Calculated properties

formula, symmetry, case, method, cell volume per atom [Å³ per atom]
CuPd₅, P-62m, -, PET-MAD-S 1.6 (machine-learned potential), 14.5
Cs2Sr2PBi, P4mm, +1.5% biaxial strain in the (100) plane, r2SCAN, 45.7
Zn₂Pt₃Sb, P-3m1, -, r2SCAN, 16.4
titanium tritelluride (TiTe₃), P2₁/m, -, r2SCAN+D3(BJ), 27.0